compound & system & theory & remark & onset of the O K-edge absorption (where the cross-section reaches 0.25 Mb) [eV] & centroid of the O K-edge absorption (over 528 to 548 eV) [eV] & peak energy of the O K-edge absorption (1st of 2 peaks) [eV] & peak energy of the O K-edge absorption (2nd of 2 peaks) [eV] \\
\hline
a-InGaZnO₄ model prepared by cooling at 270 K/ps & O atom (neighbours Ga at 1.86 Å (which has 4 O), Ga at 1.90 Å (4 O), Zn at 2.10 Å (4 O)), sample 8, generated by quenching, no defect introduced, smeared by 1 eV, energy axis anchored to the peak position measured for ZnO & r2SCAN with half a core hole & such values missed their lab check; a learned potential made the glass & 532.37 & 538.83 & 534.8 & 538.0 \\